Computed values

With HSE, we obtain for rhombohedral Y3CrO6 (space group R-3) a HSE06 I_IR of the most intense line of 1664 km/mol per formula unit, a volume-normalised total infrared band strength at the HSE06 level of 61.80 km/mol per Å³, a HSE06 IR intensity ratio I_max/ΣI of 20 % and a highest Γ-point phonon frequency without LO–TO splitting (HSE06) of 642 cm^-1.

With HSE, we obtain for monoclinic Mn7F16 (space group C2/m) a HSE06 I_IR of the most intense line of 699 km/mol per formula unit, a volume-normalised total infrared band strength at the HSE06 level of 20.57 km/mol per Å³, a HSE06 IR intensity ratio I_max/ΣI of 11 % and a highest Γ-point phonon frequency without LO–TO splitting (HSE06) of 623 cm^-1.

Calculations on orthorhombic Cu3VO6 (space group Cmc21) with HSE yield a HSE06 I_IR of the most intense line of 1294 km/mol per formula unit, a volume-normalised total infrared band strength at the HSE06 level of 55.08 km/mol per Å³ and a HSE06 IR intensity ratio I_max/ΣI of 18 %.

Calculations on orthorhombic YCrO3 (space group Pnma) with HSE yield a HSE06 I_IR of the most intense line of 668 km/mol per formula unit, a volume-normalised total infrared band strength at the HSE06 level of 83.05 km/mol per Å³, a HSE06 IR intensity ratio I_max/ΣI of 15 % and a highest Γ-point phonon frequency without LO–TO splitting (HSE06) of 718 cm^-1.